{"formula": "PbS3SeSn2Zn", "sg": "#8", "xc": "PBEsol", "E_form [eV/atom]": -0.45}
{"formula": "Co5Ru", "sg": "#65", "xc": "HSE06", "remark": "doubtful: it relaxed to a cell whose proportions differ from the given one's by over 8%", "E_form [eV/atom]": -0.11}
{"formula": "AgNCO", "sg": "Cmcm", "xc": "RPA@r2SCAN", "E_form [eV/atom]": 0.47}
{"formula": "Ag2AlCuSc4", "sg": "#166", "xc": "vdW-DF3-opt2", "E_form [eV/atom]": -0.34}
{"formula": "C4H10F4PbS2", "sg": "#14", "xc": "r2SCAN+rVV10+SOC", "E_form [eV/atom]": -0.66}
{"formula": "AgCuNi8", "sg": "#83", "xc": "HSE06", "remark": "doubtful: it includes the strain energy of another functional's geometry", "E_form [eV/atom]": 0.09}
{"formula": "InAlS2", "sg": "I-42d", "xc": "LDA", "remark": "doubtful: it includes the strain energy of another functional's geometry", "E_form [eV/atom]": -0.83}
{"formula": "CoN2Sn2", "sg": "#139", "xc": "RPA@PBEsol", "remark": "doubtful: it includes the strain energy of another functional's geometry", "E_form [eV/atom]": 0.61}
{"formula": "AsFeTa", "sg": "#189", "xc": "WC", "remark": "doubtful: it includes the strain energy of another functional's geometry", "E_form [eV/atom]": -0.38}
{"formula": "F6KLiV", "sg": "#149", "xc": "PBEsol", "E_form [eV/atom]": -2.85}
{"formula": "AlAs5Ga6N2", "sg": "#8", "xc": "TPSS", "remark": "doubtful: it includes the strain energy of another functional's geometry", "E_form [eV/atom]": -0.25}
{"formula": "SrCa3Ir2Ag2N2", "sg": "Pmma", "xc": "WC", "remark": "doubtful: it includes the strain energy of another functional's geometry", "E_form [eV/atom]": -0.60}
{"formula": "Ag2MoBr6", "sg": "R-3", "xc": "HSE06", "remark": "doubtful: it includes the strain energy of another functional's geometry", "E_form [eV/atom]": -0.61}
{"formula": "BaN3Ru", "sg": "#12", "xc": "r²SCAN", "remark": "doubtful", "E_form [eV/atom]": -0.35}
{"formula": "Sr2Zn3Al5", "sg": "P-4m2", "xc": "PET-OMAD-S (machine-learned potential)", "E_form [eV/atom]": -0.24}
{"formula": "LiRhSnTi", "sg": "#216", "xc": "LDA", "E_form [eV/atom]": -0.73}
{"formula": "NbSe6Sn2", "sg": "#12", "xc": "TM", "remark": "doubtful: it includes the strain energy of another functional's geometry", "E_form [eV/atom]": -0.54}
{"formula": "HgPbS2", "sg": "P-4m2", "xc": "LDA", "E_form [eV/atom]": -0.42}
{"formula": "S3Si2", "sg": "#162", "xc": "LAK", "remark": "doubtful: it includes the strain energy of another functional's geometry", "E_form [eV/atom]": -0.29}
{"formula": "CaPb2Te3", "sg": "#71", "xc": "PET-OMat-S (machine-learned potential)", "E_form [eV/atom]": -0.82}
{"formula": "Cs3AlF6", "sg": "Fm-3m", "xc": "SCAN+rVV10", "E_form [eV/atom]": -3.48}
{"formula": "CoPt3", "sg": "#139", "xc": "r²SCAN", "E_form [eV/atom]": -0.10}
{"formula": "Zn4SbP3Br4", "sg": "Cm", "xc": "r2SCAN+D3(BJ)", "E_form [eV/atom]": -0.68}
{"formula": "AsLaSbY", "sg": "#160", "xc": "HSE06", "E_form [eV/atom]": -1.61}